First-principles data

At the PET-OMat-S (machine-learned potential) level, magnesium manganese nitride (Mg2Mn2N) (P4/mmm, No. 123) shows a bulk modulus B of 64 GPa. At the MACE-MPA-0 (machine-learned potential) level, zirconium tungsten carbide (ZrWC2) (Pmm2, No. 25) (-1% uniaxial strain along [001]) shows an energy relative to the unstrained structure of 1.379 meV per atom and a uniaxial tensile stress (negative in compression) of -3.817 GPa. At the PBE level, cobalt hafnium zirconium silicide (Co4HfZrSi4) (C2/m, No. 12) (+1.5% biaxial strain in the (100) plane, other dimensions held) shows a density of states N(E) averaged over approximately EF ± 0.2 eV of 0.607 states/eV per atom, an energy relative to the unstrained structure of 7.880 meV per atom and an avg. in-plane stress (+ = tension) of 5.937 GPa. According to PBEsol, B2 GaNi has a density of states N(E) averaged over approximately EF ± 0.2 eV of 0.424 states/eV per atom and a Fermi-surface average of vF of 7.360 10⁵ m/s. According to PBE+D3(BJ), Hf3ZrS6Se2 (Pm) (+4.5% biaxial strain in the (001) plane) has an electron band mass of 0.64 m₀. At the r2SCAN level, an isolated sheet of BiSb3Se3Te3 shows a hole eff. mass (directional harmonic avg.) of 0.503 m₀. At the PET-OMAD-S (machine-learned potential) level, tungsten molybdenum nitride (WMo5N6) (C2/m, No. 12) (-1% uniaxial strain along [010]) shows an energy relative to the unstrained structure of 1.285 meV per atom and a uniaxial tensile stress (negative in compression) of -4.191 GPa. At the r2SCAN level, intermetallic Cu5NiSn2 (Pmm2, No. 25) (+1.6% uniaxial strain along [010]) shows a density of states N(E) averaged over approximately EF ± 0.2 eV of 0.345 states/eV per atom.